First-principles data

Sr2YSbO6 (P21/c) by DFT (r2SCAN) => directionally averaged lattice thermal conductivity κ_l at 300 K for a monoisotopic composition (Peierls–Boltzmann equation, r2SCAN) 3.39 W/m-K, four-phonon contribution to the total scattering rate of heat-carrying phonons at 300 K (BTE, r2SCAN) 10 %